hexagonal Ca3Sn [P63/m] by r2SCAN meta-GGA -> shear modulus 19.0 GPa, Young's modulus 45.9 GPa, Poisson ratio 0.21, density 3.13 g/cm³, hydrostatic bulk modulus 24.9 GPa, universal anisotropy index 0.59
BaMn3Ti18O38 [P-1] by r2SCAN+U -> shear modulus 84.1 GPa, Young's modulus 218 GPa, Poisson ratio 0.30, density 4.46 g/cm³, hydrostatic bulk modulus 177 GPa, universal anisotropy index 0.11
tetragonal Br4K2Pd [P4/mmm] by r2SCAN+rVV10 -> shear modulus 8.7 GPa, Young's modulus 21.9 GPa, Poisson ratio 0.26, density 3.67 g/cm³, hydrostatic bulk modulus 14.9 GPa, universal anisotropy index 0.42; vs observed: density 3.559 g/cm³
cubic AsCu3S4 [P-43m] by r2SCAN meta-GGA -> shear modulus 31.2 GPa, Young's modulus 82.9 GPa, Poisson ratio 0.33, density 4.50 g/cm³, hydrostatic bulk modulus 80.4 GPa, universal anisotropy index 0.77; vs observed: AsCu3S4 (enargite, Pmn21): density 4.46 g/cm³ (299 K, X-ray cell volume); AsCu3S4 (phase not stated): shear modulus 47.5 GPa (298 K, ultrasound), Young's modulus 132 GPa (298 K)
rhombohedral Mn2NiPtSb2 [R3m] by r2SCAN meta-GGA -> shear modulus 43.3 GPa, Young's modulus 115 GPa, Poisson ratio 0.33, density 9.08 g/cm³, hydrostatic bulk modulus 114 GPa, universal anisotropy index 0.16
monoclinic AlH2Na3O9P2 [C2/m] by r2SCAN meta-GGA -> shear modulus 35.2 GPa, Young's modulus 89.7 GPa, Poisson ratio 0.28, density 2.70 g/cm³, hydrostatic bulk modulus 65.4 GPa, universal anisotropy index 0.39
Ti2BiAs [P63/mmc] by r2SCAN meta-GGA -> shear modulus 61.7 GPa, Young's modulus 155 GPa, Poisson ratio 0.25, density 7.91 g/cm³, hydrostatic bulk modulus 105 GPa, universal anisotropy index 0.69
triclinic C4H14N2O10Te2V2 [P-1] by r2SCAN+U+rVV10 -> shear modulus 11.7 GPa, Young's modulus 30.6 GPa, Poisson ratio 0.31, density 3.07 g/cm³, hydrostatic bulk modulus 23.9 GPa, universal anisotropy index 2.5
C8H20Br4N2Pb [P21/c] by r2SCAN+rVV10 -> shear modulus 5.7 GPa, Young's modulus 15.0 GPa, Poisson ratio 0.32, density 2.71 g/cm³, hydrostatic bulk modulus 13.3 GPa, universal anisotropy index 0.83
wurtzite MgTe by r2SCAN+rVV10 -> shear modulus 12.7 GPa, Young's modulus 34.4 GPa, Poisson ratio 0.35, density 3.77 g/cm³, hydrostatic bulk modulus 38.5 GPa, universal anisotropy index 0.15; vs observed: density 3.86 g/cm³ (hexagonal)
cubic CuMn2Se4 [Fd-3m] by r2SCAN meta-GGA -> shear modulus 24.6 GPa, Young's modulus 66.3 GPa, Poisson ratio 0.35, density 5.69 g/cm³, hydrostatic bulk modulus 71.7 GPa, universal anisotropy index 0.50
monoclinic Nb2PRbS10 [Pc] by r2SCAN meta-GGA -> shear modulus 8.5 GPa, Young's modulus 21.6 GPa, Poisson ratio 0.27, density 2.96 g/cm³, hydrostatic bulk modulus 11.7 GPa, universal anisotropy index 5.5
cubic CuS4Sb2 [Fd-3m] by r2SCAN meta-GGA -> shear modulus 26.2 GPa, Young's modulus 70.1 GPa, Poisson ratio 0.34, density 4.64 g/cm³, hydrostatic bulk modulus 72.0 GPa, universal anisotropy index 0.16
alpha-CrPO4-type Co2FeO12P3Sr by r2SCAN+U -> shear modulus 59.6 GPa, Young's modulus 153 GPa, Poisson ratio 0.28, density 3.99 g/cm³, hydrostatic bulk modulus 117 GPa, universal anisotropy index 0.12
orthorhombic B3NbTa [Cmcm] by r2SCAN meta-GGA -> shear modulus 228 GPa, Young's modulus 546 GPa, Poisson ratio 0.20, density 10.2 g/cm³, hydrostatic bulk modulus 300 GPa, universal anisotropy index 0.12
orthorhombic AlAs2K2Na [Ibam] by r2SCAN+rVV10 -> shear modulus 16.8 GPa, Young's modulus 41.8 GPa, Poisson ratio 0.24, density 2.89 g/cm³, hydrostatic bulk modulus 26.8 GPa, universal anisotropy index 0.53; vs observed: density 2.85 g/cm³ (orthorhombic, X-ray density)
Zr4AlGe [P4/mcc] by r2SCAN meta-GGA -> shear modulus 73.6 GPa, Young's modulus 182 GPa, Poisson ratio 0.24, density 6.27 g/cm³, hydrostatic bulk modulus 114 GPa, universal anisotropy index 0.28
SrLu2S4 [Pnma] by r2SCAN meta-GGA -> shear modulus 39.4 GPa, Young's modulus 99.4 GPa, Poisson ratio 0.26, density 5.72 g/cm³, hydrostatic bulk modulus 69.3 GPa, universal anisotropy index 0.14; vs observed: density 5.84 g/cm³ (CaFe2O4 type, X-ray density)
rhombohedral Ga4Ir2Mn [R-3m] by r2SCAN meta-GGA -> shear modulus 56.8 GPa, Young's modulus 153 GPa, Poisson ratio 0.34, density 11.3 g/cm³, hydrostatic bulk modulus 164 GPa, universal anisotropy index 0.58
monoclinic C3Ti2Zr2 [C2/m] by r2SCAN meta-GGA -> shear modulus 140 GPa, Young's modulus 336 GPa, Poisson ratio 0.20, density 5.56 g/cm³, hydrostatic bulk modulus 185 GPa, universal anisotropy index 0.12
cubic GaMgRh2 [Fm-3m] by r2SCAN meta-GGA -> shear modulus 92.6 GPa, Young's modulus 236 GPa, Poisson ratio 0.27, density 8.97 g/cm³, hydrostatic bulk modulus 175 GPa, universal anisotropy index 0.04
tetragonal La3ScSn12 [P4/mmm] by r2SCAN meta-GGA -> shear modulus 23.1 GPa, Young's modulus 61.4 GPa, Poisson ratio 0.33, density 7.30 g/cm³, hydrostatic bulk modulus 60.4 GPa, universal anisotropy index 0.83
tetragonal La2Sb4Zn [P-4m2] by r2SCAN+rVV10 -> shear modulus 33.0 GPa, Young's modulus 84.2 GPa, Poisson ratio 0.28, density 6.93 g/cm³, hydrostatic bulk modulus 60.7 GPa, universal anisotropy index 0.74
rhombohedral CoLa2O6Zn [R-3] by r2SCAN+U -> shear modulus 59.9 GPa, Young's modulus 161 GPa, Poisson ratio 0.34, density 7.13 g/cm³, hydrostatic bulk modulus 172 GPa, universal anisotropy index 0.53
tetragonal NbPd [P4/mmm] by r2SCAN meta-GGA -> shear modulus 72.1 GPa, Young's modulus 194 GPa, Poisson ratio 0.34, density 10.3 g/cm³, hydrostatic bulk modulus 205 GPa, universal anisotropy index 4.0
hexagonal Ir6MoV [P-6m2] by r2SCAN meta-GGA -> shear modulus 207 GPa, Young's modulus 520 GPa, Poisson ratio 0.26, density 19.2 g/cm³, hydrostatic bulk modulus 358 GPa, universal anisotropy index 0.07
monoclinic Ba2Te3Y [C2/m] by r2SCAN+rVV10 -> shear modulus 23.7 GPa, Young's modulus 59.8 GPa, Poisson ratio 0.26, density 5.55 g/cm³, hydrostatic bulk modulus 42.2 GPa, universal anisotropy index 2.1
tetragonal AlAuZr6 [P4/mmm] by r2SCAN meta-GGA -> shear modulus 44.0 GPa, Young's modulus 116 GPa, Poisson ratio 0.32, density 7.66 g/cm³, hydrostatic bulk modulus 109 GPa, universal anisotropy index 0.29
orthorhombic B2PuTc [Pnma] by r2SCAN meta-GGA -> shear modulus 103 GPa, Young's modulus 262 GPa, Poisson ratio 0.27, density 11.9 g/cm³, hydrostatic bulk modulus 187 GPa, universal anisotropy index 0.12
Hf2Pd2GaSb [I-42d] by r2SCAN meta-GGA -> shear modulus 60.0 GPa, Young's modulus 157 GPa, Poisson ratio 0.31, density 10.5 g/cm³, hydrostatic bulk modulus 137 GPa, universal anisotropy index 0.32
orthorhombic Au3Ba4In [Pmm2] by r2SCAN meta-GGA -> shear modulus 11.2 GPa, Young's modulus 29.8 GPa, Poisson ratio 0.33, density 7.35 g/cm³, hydrostatic bulk modulus 29.2 GPa, universal anisotropy index 0.28
tetragonal SnV7 [I4/mmm] by r2SCAN meta-GGA -> shear modulus 65.9 GPa, Young's modulus 172 GPa, Poisson ratio 0.30, density 6.82 g/cm³, hydrostatic bulk modulus 145 GPa, universal anisotropy index 0.03